Simulation summary

[r²SCAN] B36 C1 Ca3 Si9 in R3m: rms atomic displacement of calcium per Cartesian direction at 298 K = 0.074 Å, rms atomic displacement of silicon per Cartesian direction at 298 K = 0.058 Å, rms atomic displacement of boron per Cartesian direction at 298 K = 0.059 Å, rms atomic displacement of carbon per Cartesian direction at 298 K = 0.054 Å
[r²SCAN] Ni2VSn in C2/m (remark: has imaginary modes; without LO-TO splitting): ω_max(Γ) = 217 cm^-1
[r2SCAN+rVV10 and r2SCAN] Mo1 Se1 Te3 W1 in P3m1: maximum longitudinal piezoelectric stress coefficient = 0.02 C/m2, maximum longitudinal piezoelectric strain coefficient = 0.2 pC/N, highest shear-mode piezoelectric charge coefficient = 0.3 pC/N, abs(d_h) = 0.1 pC/N, piezoelectric voltage constant g_33 maximized over crystal orientation = 1.4 mV m/N, highest thickness coupling coefficient k_t² = 0.0 %
[r²SCAN] O4 Pr1 Sb1 in P2_1/c, at 300 K: median heat-carrier speed in the least thermally conductive direction = 2.3 km/s, median relaxation time τ of the heat carriers in the most thermally resistive direction = 7.7 ps